Simulation summary

MgPbO2 (space group P4mm) by r²SCAN -> calculated band gap E_g 2.1 eV
Au2P3 (space group C2/m) by HSE (remark: doubtful: the gap is so narrow that the bands may be crossed or inverted) -> calculated band gap E_g 0.1 eV
ZnHfTa2O8 (space group P2) by HSE06@PBE -> calculated band gap E_g 5.5 eV
Se3Cl2 (space group P21/c), +2.4% uniaxial strain along [100] by HSE06@PBE -> calculated band gap E_g 2.4 eV
MoTeO6 (space group Pmn21), (010)-plane biaxial strain: -2% by rev-vdW-DF2 -> calculated band gap E_g 0.0 eV
rhombohedral BaTiO3 (space group R3m) by GW (G0W0 from LDA) -> calculated band gap E_g 4.3 eV; vs measured: BaTiO3 (tetragonal, P4mm): band gap 3.3 eV
LiZnPO4 (space group I-4) by GW (G0W0 from PBE) -> calculated band gap E_g 7.0 eV
HfSi2N4 (space group R3m) by HSE06@PBE -> calculated band gap E_g 3.7 eV
Ge4SSeTe2, sheet by HSE06@PBE -> calculated band gap E_g 0.8 eV
ScTi4TaGa8 (space group C2/m), uniaxial strain ε = -3% along [001] by GGA-PBE -> calculated band gap E_g 0.0 eV
ordered Na0.5Li0.5H (space group P4/mmm), (001)-plane biaxial strain: -1% by GGA-PBEsol -> calculated band gap E_g 3.5 eV
W6RhPt (space group P4/mmm), (001)-plane biaxial strain: +2% by r²SCAN -> calculated band gap E_g 0.0 eV